First-principles data

| compound | case | theory | remark | result |
|---|---|---|---|---|
| clean (110) facet of W | reaction Hf(NMe2)4 → C8H23HfN4* + H* (by C-H scission; Hf(NMe2)4 = tetrakis(dimethylamido)hafnium) at a full inhibitor layer of butylsilane (bound by SiH3(nBu) → SiC4H11* + ½ H2; 4.7 per nm²), A = 1.48 nm², P = 10 Pa | transition-state theory on optB88-vdW//r2SCAN+rVV10 | not checked against measurements; with estimated vibrations | Arrhenius activation energy for reaction from the adsorbed state (250 °C) 2.54 eV; log10 of the rate constant from the adsorbed state in s⁻¹ at 250 °C -15.9; log10 of the probability of reaction per gas-surface collision at 250 °C -27.9 |
| a-HfO<sub>2</sub> with a surface OH coverage of 6.7 per nm² | reaction [C8H11O2Si]* + HfCp(NMe2)3 → NMe2* + [C8H11O2Si]Hf(C5H5)(NMe2)2* (HfCp(NMe2)3 = (cyclopentadienyl)tris(dimethylamido)hafnium) at a full inhibitor layer of trimethoxy(phenyl)silane (bound by SiPh(OMe)3 + H* → SiC8H11O2* + CH4O; 2.5 per nm²), A = 1.19 nm², P = 10 Pa | transition-state theory on HSE06-D3(BJ)//r2SCAN+rVV10 | not checked against measurements; from a constrained structure, not a true saddle; one patch of a glass that a learned potential made; with estimated vibrations | Arrhenius activation energy for reaction from the adsorbed state (250 °C) 4.22 eV; log10 of the rate constant from the adsorbed state in s⁻¹ at 250 °C -32.6; log10 of the probability of reaction per gas-surface collision at 250 °C -44.7 |
| clean (111) facet of Cu | reaction RuO4 → RuO4* (between the inhibitors) at a full inhibitor layer of thiophene (bound by thiophene → C4H3S* + ½ H2; 4.7 per nm²), A = 1.48 nm², P = 10 Pa | transition-state theory on optB88-vdW//r2SCAN+rVV10 | not checked against measurements; from a constrained structure, not a true saddle; the adsorbed precursor is ionized, so this holds only at about one per cell; the inhibitors move aside, over an unknown barrier; the top may be a constrained point on the way into the layer; with estimated vibrations | Arrhenius activation energy for reaction from the adsorbed state (250 °C) 0.49 eV; log10 of the rate constant from the adsorbed state in s⁻¹ at 250 °C 7.1 |
| bare TiN(100) | reaction [C4H10Si]H* + MoCl5 → [C4H10Si]MoCl4* + HCl at a full inhibitor layer of butylsilane (bound by SiH3(nBu) → SiC4H11* + ½ H2; 5.6 per nm²), less one molecule per cell,, 1.78 nm² cell, gas at 10 Pa | transition-state theory on rev-vdW-DF2//r2SCAN+rVV10 | not checked against measurements; a lower path may exist; from a constrained structure, not a true saddle; other bonds change too; the adsorbed precursor is ionized, so this holds only at about one per cell; the true top may be higher; with estimated vibrations | Arrhenius activation energy for reaction from the adsorbed state (400 °C) 3.04 eV; log10 of the rate constant from the adsorbed state in s⁻¹ at 400 °C -12.0 |
| α-cristobalite SiO<sub>2</sub>(101) surface with 4.9 NH<sub>2</sub> groups per nm² | reaction N-H* + MoOCl4 → N-MoOCl3* + HCl, A = 1.63 nm², P = 10 Pa | transition-state theory on HSE06-D3(BJ)//r2SCAN+rVV10 | r2SCAN+rVV10 missed its lab check on sticking probabilities; the slab has a lower form; the surface is metastable, as it has a lower form | Arrhenius activation energy for reaction from the adsorbed state (250 °C) 0.70 eV; log10 of the rate constant from the adsorbed state in s⁻¹ at 250 °C 5.4; log10 of the probability of reaction per gas-surface collision at 250 °C -0.4 |